Simulation summary

crystal; case; method; remark; spectral weight of the unfolded band at the Fermi surface [%]; fraction of the band's weight on germanium at the Fermi surface [%]; percentage contribution of the replaced atom to the undoped band at the Fermi level [%]
AlAs (F-43m) with Ge on 6.25% of the As sites (1.4×10²¹ cm⁻³); periodic array of neutral dopants, at the undoped r2SCAN lattice, no spin-orbit coupling; HSE06 on r²SCAN geometries; not checked against measurements; 63; 20; 5.1